DFT results

α-quartz SiO2 (space group P3121), Ge substituting for Si, 1 in 9 by HSE06@PBE → calculated max. energy gap near E_F 7.037 eV, calculated HOMO-LUMO gap 7.037 eV [experiment: undoped SiO2 (quartz, P3121): band gap 9.0 eV (approximate)]
As2Se3 (space group C2/m, no. 12), two-dimensional (2D) nanosheet, layer count 1 by DFT-LDA (remark: doubtful: it includes the strain energy of another functional's geometry) → heat of formation -0.04 eV/atom
AlScInYN4 (space group Cm, no. 8), (010) surface plane, slab thickness = 8.8 Å by DFT-LDA → IP 4.49 eV
hafnium zirconium carbide (HfZrC2) (space group R-3m, no. 166) by GGA-PBE → unit cell dimension a 3.310 Å, lattice constant c 16.21 Å, density 9.514 g/cm3, nearest-neighbor distance averaged over all atoms 2.335 Å, minimum interatomic distance 2.330 Å
sodium copper oxide (NaCuO2) (space group C2/m, no. 12), Li_Na center, 1/12 substitution by GGA-PBE → substitution energy -0.19 eV
magnesium cadmium zinc oxide (MgCdZnO3) (space group Cm, no. 8), neutral H_i center, 36-atom simulation cell, with respect to the elemental phases by GGA-PBE (remark: doubtful: it includes the strain energy of another functional's geometry) → E_form 0.90 eV
Bi2Te2Se (space group R-3m, no. 166), two-dimensional (2D) nanosheet, layer count 1 by PET-OMat-S+D3(BJ) (machine-learned potential) → cleavage energy 0.40 J/m2
SnSi3 (space group P-4m2), Ga substituting for Sn, 1 in 8 by SevenNet-l3i5 (machine-learned potential) → substitution energy -0.41 eV
SnSi3CGe3 (space group Cm, no. 8), (010) surface plane, slab thickness = 7.6 Å by GGA-PBEsol → calculated E_gap 0.00 eV
zinc-blende SiGe, P_Ge center, 1/16 substitution by r²SCAN → substitution energy 0.53 eV
orthorhombic AgF2, two-dimensional (2D) nanosheet, 2L by PBE+D3(BJ) → D(E) averaged from about 0.2 eV below to about 0.2 eV above E_F 0.623 states/eV per atom
rhombohedral Sb (space group R-3m, no. 166), (0001) surface plane, slab thickness = 18.4 Å by GGA-PBEsol → work function Φ 4.31 eV [experiment: Sb (rhombohedral, R-3m): work function 4.55 eV]